RPBE//rev-vdW-DF2 predicts that MoO2I2 on Mo(110) with 10.7 preadsorbed CO per nm² (1.12 nm² cell) (remark: the same calculation in rev-vdW-DF2 missed its lab check on clean surfaces; the layer rearranges into a higher form than its reference, and a lower one may exist; it may split as it lands) has an adsorption energy relative to that on the clean surface (positive = destabilized) of 6.10 eV. r2SCAN+rVV10//rev-vdW-DF2 gives CH3 on acac-precovered Ru(10-15) (1.8 acac/nm²) (1.69 nm² cell, acac: acetylacetonate) (remark: the same calculation in rev-vdW-DF2 missed its lab check on clean surfaces; the clean surface's cell may differ in width) an adsorption energy relative to that on the clean surface (positive = destabilized) of -0.13 eV. r2SCAN+rVV10//rev-vdW-DF2 gives OH(ad) on an Ir(211) slab preloaded with 1.6 C5H4Et groups per nm² (1.82 nm² cell) (remark: the same calculation in rev-vdW-DF2 missed its lab check on clean surfaces; the clean surface's cell may differ in width) an adsorption energy relative to that on the clean surface (positive = destabilized) of 0.08 eV. r2SCAN+rVV10//rev-vdW-DF2 gives NH2 adsorbed on the (111) surface of rhodium precovered with 1.3 hfac per nm² (1.57 nm² cell, hfac: hexafluoroacetylacetonate) (remark: the same calculation in rev-vdW-DF2 missed its lab check on clean surfaces; the slab's lower magnetic state isn't used; the clean surface's cell may differ in width) an adsorption energy relative to that on the clean surface (positive = destabilized) of -0.22 eV. RPBE//rev-vdW-DF2 gives Ni(EtCp) adsorbed on Ni/Si-terminated NiSi(111) precovered with 1.3 (EtCp) per nm² (1.54 nm² cell) (remark: the same calculation in rev-vdW-DF2 missed its lab check on clean surfaces; the clean surface's cell may differ in width) an adsorption energy relative to that on the clean surface (positive = destabilized) of 0.55 eV.